DFT results

SrPdPt2O6 (space group #65) (+1.5% biaxial strain in the (100) plane) was studied in SevenNet-0 (machine-learned potential), where its strain energy Es equals 4.488 meV atom⁻¹ and its avg. in-plane stress (+ = tension) equals 3.728 GPa. ReRh2 (space group #63) (-1% biaxial strain in the (010) plane) was studied in SevenNet-0 (machine-learned potential), where its strain energy Es equals 1.845 meV atom⁻¹ and its avg. in-plane stress (+ = tension) equals -1.968 GPa. chalcopyrite-type ZnGeP2 (-0.5% biaxial strain in the (001) plane) was studied in DFT-PBEsol, where its strain energy Es equals 0.417 meV atom⁻¹ and its avg. in-plane stress (+ = tension) equals -0.683 GPa. 3R-WS2 (+1.2% biaxial strain in the (0001) plane) was studied in GFN1-xTB (tight binding) (remark: doubtful: it relaxed to a cell whose proportions differ from the given one's by over 8%), where its strain energy Es equals 3.615 meV atom⁻¹ and its avg. in-plane stress (+ = tension) equals 2.773 GPa. MnP-type NiSi (+2% biaxial strain in the (100) plane, other dimensions held) was studied in MS-PBEl, where its strain energy Es equals 10.73 meV atom⁻¹ and its avg. in-plane stress (+ = tension) equals 6.898 GPa. Within DFT (r2SCAN), AlBN2 (space group #31) (+2% biaxial strain in the (100) plane) is found to have a strain energy Es of 12.43 meV atom⁻¹ and an avg. in-plane stress (+ = tension) of 12.53 GPa. Ca3WO6 (space group P21/c) (+1.2% biaxial strain in the (100) plane) was studied in DFT-PBEsol, where its strain energy Es equals 2.696 meV atom⁻¹ and its avg. in-plane stress (+ = tension) equals 2.815 GPa. Pb2Sn2S3Se (space group R-3m) (-4.5% uniaxial strain along [0001]) was studied in optPBE-vdW, where its strain energy Es equals 8.631 meV atom⁻¹ and its uniaxial stress (+ tensile, − compressive) equals -2.117 GPa.